Simulation summary

Compound  Space group  Method  Result
trigonal K2CsBr3  P-3m1  r2SCAN+SOC  r2SCAN band gap with spin-orbit coupling 4.85 eV
tetragonal Pd3ScCa2  P4/mmm  r²SCAN  elastic shear modulus 27.9 GPa; Young's modulus E 74.0 GPa; Poisson's ratio 0.33; density 6.06 g/cm³; bulk modulus 72.1 GPa; universal anisotropy factor AU 0.06
NbVCrFe  F-43m  r²SCAN  E_form 0.06 eV per atom
orthorhombic SnPd2La2  Immm  r²SCAN  mean atoms-in-molecules (AIM) charge on La 1.42 e; mean atoms-in-molecules (AIM) charge on Pd -1.03 e; mean atoms-in-molecules (AIM) charge on Sn -0.80 e